{"formula": "a-Si3N4 surface bearing 4.3 NH2 groups and 4.3 NH groups per nm²", "case": "reaction Ru(tmm)(CO)3 → Ru(tmm)(CO)2* + CO (Ru(tmm)(CO)3 = tricarbonyl(trimethylenemethane)ruthenium) at a full inhibitor layer of benzotriazole (bound by benzotriazole + NH2* → C6H4N3* + NH3; 3.4 per nm²), 1.16 nm² supercell, gas pressure 10 Pa", "xc": "transition-state theory on rev-vdW-DF2//r2SCAN+rVV10", "remark": "not checked against measurements; from a constrained structure, not a true saddle; its edge-sharing tetrahedra may be unusually reactive; one patch of a glass that a learned potential made; the slab has a lower form; with estimated vibrations", "Arrhenius Ea of the reaction from the adsorbed state at 250 °C [eV]": 3.73, "log10 k_fwd (k_fwd in s⁻¹, adsorbed reactant) at 250 °C": -22.5, "log10 of the reactive uptake coefficient at 250 °C": -36.2}